Calculations on the aluminum-yttrium pair (Al_{Si}–Y_{Zr}) in zircon (ZrSiO4) (charge -1, spin 1/2, about Cs symmetry, nucleus: Si with 4 O at 1.62 to 1.63 Å, 3.41 Å from the atom with the most spin) with HSE06 hybrid DFT yield a net spin on the atom (in its Voronoi cell) of 0.000 electrons.

Calculations on the lanthanum-vacancy pair (La_{Zr}–V_{O}) in HfZrO4 (Pc, monoclinic) (polar orthorhombic phase, Hf and Zr in alternate (001) planes, charge 0, spin 1/2, on the O site with 1 Hf and 2 Zr at a mean 2.11 Å, about C1 symmetry, nucleus: La with 7 O at 2.30 to 2.81 Å, part of the defect, 3.71 Å from the atom with the most spin) with DD-PBE0 on HSE06 geometries yield a net spin on the atom (in its Voronoi cell) of 0.199 electrons.

With r2SCAN on HSE06 geometries, we obtain for Mn on Ti's site in anatase TiO2 (I41/amd) (charge +1, spin 2, about Cs symmetry, nucleus: Ti with 6 O at 1.91 to 1.99 Å, 3.0 Å from the atom with the most spin) (remark: a lower, rearranged state exists; a state with opposed spins is lower; the ground state is unsure) a net spin on the atom (in its Voronoi cell) of 0.009 electrons.

With HSE06 hybrid DFT, we obtain for a molybdenum atom occupying a titanium lattice site (Mo_{Ti}) in tetragonal SrTiO3 (I4/mcm, tetragonal) (charge 0, spin 1, about C4h symmetry, nucleus: Ti with 6 O at 1.93 to 2.00 Å, 3.93 Å from the atom with the most spin, mean of 4 alike) (remark: some of the distortion may be the host's own) a net spin on the atom (in its Voronoi cell) of 0.030 electrons and a net d spin on the atom (in its PAW sphere) of 0.030 electrons.